Computed values

1. CdSiMoO6 (space group P312): GGA-PBE volume 11.6 Å³ per atom
2. Pb3Zr3In2N2 (space group P-4m2): GGA-PBEsol volume 22.3 Å³ per atom